First-principles data

BaCaMn2O6 (P-6m2); DFT-PBE; ρ 4.877 g/cm3; average nearest-neighbor distance 2.087 angstrom; a 5.547 angstrom; lattice parameter c 4.898 angstrom; average distance from the Ca site to its 12 nearest neighbors 2.886 angstrom